First-principles data

With vdW-DF2, we obtain for GeC2As4 [Pn-3m] (remark: doubtful: it includes the strain energy of another functional's geometry) a heat of formation of 1.39 eV/atom.

With PET-MAD-S 1.6 (machine-learned potential), we obtain for AgScSe2 [P3m1] a heat of formation of -1.26 eV/atom.

With vdW-DF3-opt1, we obtain for RuRh8 [I4/mmm] (remark: doubtful: it includes the strain energy of another functional's geometry) a heat of formation of 0.00 eV/atom.

With PBEsol, we obtain for SrCuTe2 [Cmcm] a heat of formation of -0.74 eV/atom.

With r2SCAN+rVV10, we obtain for CoGaAl2 [Cmcm] a heat of formation of -0.23 eV/atom.

With r²SCAN, we obtain for LuAg5 [C2/m] a heat of formation of -0.11 eV/atom.

With PBEsol, we obtain for Ti3CrGe4 [R-3m] a heat of formation of -0.35 eV/atom.

With RPA@r2SCAN, we obtain for CdPtSn [F-43m] a heat of formation of -0.43 eV/atom.

Calculations on WV2SnS8 [P2/m] with r2SCAN+D3(BJ) (remark: doubtful) yield a heat of formation of -0.79 eV/atom.

With LDA, we obtain for NaGaS2 [I-42d] a heat of formation of -1.03 eV/atom.

With r2SCAN+rVV10, we obtain for ScTl3C3 [P63/mmc] a heat of formation of 0.96 eV/atom.

Calculations on Ta5Te2 [I4/mmm] with PET-OMat-S (machine-learned potential) (remark: doubtful: it includes the strain energy of another functional's geometry) yield a heat of formation of -0.18 eV/atom.

Calculations on CdPbF6 [R-3] with PET-MAD-S 1.6+D3(BJ) (machine-learned potential) yield a heat of formation of -2.14 eV/atom.

With LDA, we obtain for HfPtCuIn [F-43m] a heat of formation of -0.60 eV/atom.

Calculations on Tl4F3Br [Pmmm] with PBEsol yield a heat of formation of -1.38 eV/atom.

With r²SCAN, we obtain for HfW2N [P4/nmm] a heat of formation of -0.89 eV/atom.

With PET-OMat-S (machine-learned potential), we obtain for In4Pd2GaAl [P-6m2] a heat of formation of -0.21 eV/atom.

With r²SCAN, we obtain for CoPt2Zn [P4mm] a heat of formation of -0.19 eV/atom.

With SevenNet-l3i5 (machine-learned potential), we obtain for RuPt2NiAl4 [Cmmm] a heat of formation of -0.88 eV/atom.

With HSE06, we obtain for Pd2BiTe3 [P-3m1] a heat of formation of -0.40 eV/atom.

With MACE-MPA-0 (machine-learned potential), we obtain for NpBi2 [Cmce] a heat of formation of 0.01 eV/atom.

With LDA, we obtain for Ru2RhNiAl4 [P4mm] a heat of formation of -0.80 eV/atom.

Calculations on Ba2PbScTi2O9 [P-3m1] with PBEsol yield a heat of formation of -2.86 eV/atom.

With HSE06, we obtain for NbC [F-43m] a heat of formation of -0.08 eV/atom. Experimentally, NbC (cubic face-centered, Fm-3m) has a formation enthalpy of -33.7 kcal/mol.

With r2SCAN+D3(BJ)-ATM+SOC, we obtain for AuBSe2 [I-42d] a heat of formation of 0.05 eV/atom.

With PET-OMat-S (machine-learned potential), we obtain for BiGa3N4 [Pmm2] a heat of formation of -0.05 eV/atom.

Calculations on AgCd2AlTe4 [I-42m] with PET-MAD-S 1.6+D3(BJ) (machine-learned potential) yield a heat of formation of -0.48 eV/atom.

With r2SCAN+D3(BJ), we obtain for IrSnS4 [P2/m] a heat of formation of -0.54 eV/atom.

With PBEsol, we obtain for ordered MnAl1.5Ga1.5 [Cmm2] a heat of formation of -0.13 eV/atom.

With MS2, we obtain for Mn3Al3SiGe2 [Amm2] (remark: doubtful: it includes the strain energy of another functional's geometry) a heat of formation of -0.27 eV/atom.

Calculations on Pt7Si [Fm-3m] with RPA@r2SCAN yield a heat of formation of -0.17 eV/atom.

Calculations on NaIn2Br3 [C2/m] (C2 chemical order, 50% hetero-pairs) with HSE06 yield a heat of formation of -1.06 eV/atom.